Computed values

| Crystal | Space group | measured | Method | Remark | Result |
|---|---|---|---|---|---|
| KPb2Cl5 | P21/c | - | revTPSS | it relaxed far from the starting structure; without LO-TO splitting | highest phonon wavenumber at q = 0 (without LO–TO splitting) 210 cm⁻¹ |
| rock-salt LiBr | Fm-3m | zone-centre LO phonon 325 cm⁻¹ (NaCl type, infrared reflectivity oscillator fit) | r2SCAN+D4 | - | maximum phonon frequency at Γ with the non-analytical term correction 339 cm⁻¹; LO phonon frequency at Γ 339 cm⁻¹ |